Computed values

When the (001) surface of HfTiO4 in P2/c (10.2 Å film) is calculated with HSE06 hybrid DFT, the calculated bandgap is 3.67 eV. As measured, HfTiO4 (orthorhombic, Pbcn) has an optical gap of 3.42 eV (film, as deposited, indirect allowed transition, XPS Hf:Ti 0.48:0.52, optical absorption). When Si5C3Sn2 in Cm is calculated with r2SCAN meta-GGA, the calculated bandgap is 0.00 eV.